Calculated properties

formula & system & method & local moment on the solute [μB] & change in the total moment from the defect [μB] \\
\hline
alpha-cobalt & substitutional Be & PBEsol & -0.1 & -2.3 \\